{"formula": "gold dioxide (AuO2)", "sg": "No. 136", "xc": "rVV10", "computed band-gap energy [eV]": 0.00}